{"compound": "hexagonal Na3Bi", "space_group": "P63/mmc", "system": "(0001) surface, 19.2 Å film", "method": "PBEsol", "surface energy [J/m2]": 0.27}
{"compound": "SnGeO4", "space_group": "I-4m2", "system": "(100) surface, 5.8 Å film", "method": "rigid-ion Morse (force field)", "surface energy [J/m2]": 1.64}